Crystal  Case  Theory  Remark  Result
gaseous MnCl(CO)3⁻  doublet, anion of: tricarbonylchloromanganese  ωB97X-D3(BJ)  -  highest Hirshfeld spin population on one carbonyl ligand 0.04
gaseous MnI(CO)3⁻  doublet, anion of: tricarbonyliodomanganese  ωB97X-D3(BJ)  -  highest Hirshfeld spin population on one carbonyl ligand 0.04
gaseous Mo(CO)5(PH3)⁻  doublet, anion of: pentacarbonyl(phosphine)molybdenum  ωB97X-D3(BJ)  the ion is at best metastable  highest Hirshfeld spin population on one carbonyl ligand 0.19; PH3 ligand spin population (Hirshfeld) 0.22
gaseous W(CO)3(N2)⁻  doublet, anion of: tricarbonyl(dinitrogen)tungsten  ωB97X-D3(BJ)  -  highest Hirshfeld spin population on one carbonyl ligand 0.06; Hirshfeld spin population on the dinitrogen ligand 0.65
gaseous W(CO)4(PF3)⁺  doublet, cation of: tetracarbonyl(trifluorophosphine)tungsten  ωB97X-D3(BJ)  -  highest Hirshfeld spin population on one carbonyl ligand 0.15; Hirshfeld spin population on the trifluorophosphine ligand 0.04